r2SCAN gives the (13-1) facet of LuTiTaO6 (No. 14) an ionization potential of 7.05 eV.
PBEsol, with HSE06's band energies predicts that WSeS (No. 160) (carriers: electrons) (remark: not converged) has a μ_e (best axis, full e–ph matrix elements) of 630 cm²/Vs, an in-plane (basal) mobility of electrons in a uniaxial crystal of 630 cm²/Vs, a c-axis electron mobility (tetragonal, trigonal or hexagonal) of 520 cm²/Vs, a density-of-states-mass-weighted electron mobility of 730 cm²/Vs and an electron momentum relaxation time of 180 fs.
r2SCAN predicts that CoRuSiP (No. 31) has a modulus of rigidity of 126 GPa and a Young's modulus of elasticity of 318 GPa.
r2SCAN+rVV10 gives the (10-12) facet of TiNb2 (No. 164) a surface energy σ of 2.45 J m-2.
As measured, HgS (P3121) has a band gap of 2.1 eV (red HgS). r2SCAN+rVV10 predicts that cinnabar (HgS) has a calculated electronic band gap of 1.64 eV.
r2SCAN gives Li2ZnNi2TiO6 (No. 12) a modulus of rigidity of 92 GPa and a Young's modulus of elasticity of 231 GPa.
r2SCAN+rVV10 gives the (010) facet of KTlTe (No. 62) a surface energy σ of 0.30 J m-2.
r2SCAN gives RbBa4Zr4N8F (No. 139) a crystal density of 5.49 g/cm^3, an energy relative to the most stable decomposition products of 21 meV per atom and a cohesive energy (E_coh) of 5.60 eV/atom.